Computed values

mTASK run on CsRbBi2O5 (P1, #1) (remark: doubtful) finished: hole mass (harmonic mean over directions) = 1.163 m_e
DFT (r2SCAN) run on Ag4Al7 (P1, #1), point defect Mg_Ag (site 2 of 4), 1 out of 12 finished: substitution energy = -0.10 eV
DFT (PBEsol) run on V7Ge (Pm-3, #200), point defect In_Ge, 1 out of 4 finished: substitution energy = 2.05 eV
DFT (PBEsol) run on Ti2TaC2N (10-10) surface (P-3m1, #164), t_film = 8.0 Å finished: work function = 4.10 eV
PET-OMat-S (machine-learned potential) run on V4CoRu3 (Im-3m, #229) finished: shear modulus (Hill average) = 72.94 GPa, Young's modulus (Hill average) = 196.8 GPa, highest zone-centre vibration of the computed cell = 265.9 cm⁻¹, energy of mixing from VRu and VCo in the Pm-3m structure = 3.315 meV/atom, Poisson's ratio (Hill average) = 0.349, longitudinal speed of sound in a polycrystal = 5.962 km/s
hybrid DFT (HSE06) run on V2NAs (P63/mmc) finished: density of states within about 0.2 eV of the Fermi level = 0.622 states/eV per atom
DFT (r2SCAN) run on La3IrIn3Sn2 (P31m, #157), point defect V_La×, 27-atom host supercell finished: density of states within about 0.4 eV of the Fermi level = 0.367 states/eV per atom
MS-PBEl run on Ti3Cr2N5 (001) surface (Immm, #71), t_film = 7.3 Å finished: work function = 3.18 eV
hybrid DFT (HSE06) run on KCN (Cc), (010) surface, 6.5 Å film finished: ionization energy = 6.96 eV
hybrid DFT (HSE06) run on BaCuZn2 (11-20) surface (R-3m, #166), t_film = 6.4 Å (remark: doubtful: it includes the strain energy of another functional's geometry) finished: surface energy = 0.68 J/m2
hybrid DFT (HSE06) run on SrIrNiZn (11-20) surface (R3m, #160), t_film = 4.2 Å finished: density of states within about 0.2 eV of the Fermi level = 0.405 states/eV per atom
hybrid DFT (HSE06) run on Hg6Cd2SeS3Te4 (Pm, #6) (remark: doubtful: it includes the strain energy of another functional's geometry) finished: energy of formation = -0.33 eV/atom